Crystal  Space group  System  Functional  Remark  Result  experimental value
ZrRh6Al  P4/mmm  +2% biaxial strain in the (001) plane  r²SCAN  -  volume 15 Å³/atom  -
RuCu2Al3  P-3m1  -  HSE06  -  volume 13 Å³/atom  -
Co2Pt2Ni3Al7  P4/mmm  -  HSE06  -  volume 12 Å³/atom  -
indium antimonate (InSbO4)  Cmmm  -  HSE06  -  calculated smallest direct gap 2.424 eV  -
YAgCuGa  F-43m  -  PBEsol  -  density 7.800 g/cm³; mean distance to the nearest neighbour 2.836 Å; lattice constant a 6.550 Å; mean distance from the Ga site to its 8 nearest neighbours 2.836 Å  -
SnGe3C  Imm2  -  MACE-MPA-0 (machine-learned potential)  -  lowest optical phonon at the zone centre (negative if imaginary) 39.77 cm⁻¹  -
BaSnHf2O6  Pmm2  -  PBEsol  -  volume 14 Å³/atom  -
Sc2Cu2Sn  P4/mbm  -  PBEsol  -  reflectance at 589 nm 54.37 %; refractive index at 589 nm 3.442; extinction coefficient at 589 nm 3.231; refractive index at 193 nm 1.452; extinction coefficient at 193 nm 2.427  -
AuCu2Ag  P4/mmm  -  PBEsol  -  calculated band gap 0.0 eV  -
ScTiNi4Al2  P-6m2  -  PBEsol  -  elastic constant C33 216.0 GPa; elastic constant C44 39.83 GPa; Poisson's ratio (Hill average) 0.340; longitudinal speed of sound in a polycrystal 6.100 km/s; transverse speed of sound in a polycrystal 3.003 km/s; elastic Debye temperature 421.3 K  -
Zr4C2TeSe  P-6m2  -  PBEsol  -  density of states within about 0.2 eV of the Fermi level 0.217 states/eV per atom; shear modulus (Hill average) 107.5 GPa; Young's modulus (Hill average) 262.5 GPa; elastic constant C11 275.3 GPa; elastic constant C12 81.57 GPa; elastic constant C13 101.6 GPa  -
TiHfN2  R-3m  -  optB88-vdW  -  calculated band gap 0.0 eV  -
Ti4CoAg3  P4/mmm  -  PBEsol  doubtful: it relaxed to a cell whose proportions differ from the given one's by over 8%  elastic constant C13 120.6 GPa; elastic constant C33 192.5 GPa; elastic constant C44 62.89 GPa; largest spin moment on one atom 0.169 μB; Poisson's ratio (Hill average) 0.382; longitudinal speed of sound in a polycrystal 4.785 km/s  -
K4Cd4As2BiSb  I4mm  -  HSE06  -  volume 31 Å³/atom  -
MoTiCSi  R3m  -  r²SCAN  -  density of states within about 0.2 eV of the Fermi level 0.736 states/eV per atom; mean Fermi velocity 3.534 10⁵ m/s  -
SnH2Br2  C2/c  -  HSE06+D3  -  calculated smallest direct gap 5.038 eV  -
hexagonal MnNiSi  -  at 3 GPa  HISS  -  magnetic moment 1.4 μB/atom  MnNiSi (Pnma) at ambient pressure: saturation moment per atom = 0.773 μB (300 K, at 20 kOe)
RuNi5Si6  Pmm2  -  HSE06  -  density of states within about 0.4 eV of the Fermi level 0.182 states/eV per atom  -
ErCu2As2  P-3m1  on the lattice of UCu2As2  r²SCAN  -  density of states within about 0.2 eV of the Fermi level 0.511 states/eV per atom; spin polarisation near the Fermi level -5.94 %; largest spin moment on one atom 2.850 μB  -
Ti3Pt2Cu2Al  Pmm2  -  PBEsol  -  calculated band gap 0.0 eV  -
Mn2N  Pnnm  +2% biaxial strain in the (001) plane  PBEsol  -  magnetic moment 1.3 μB/atom  -
C7H8P4Te  P2_1  -  HSE06+D3(BJ)  doubtful: it includes the strain energy of another functional's geometry  formation energy 0.2 eV/atom  -
Na3Ga  P4/mmm  -  HSE06  -  volume 30 Å³/atom  -
FrKLuAgCl6  F-43m  -  PET-MAD-S 1.6 (machine-learned potential)  -  lowest optical phonon at the zone centre (negative if imaginary) -38.08 cm⁻¹  -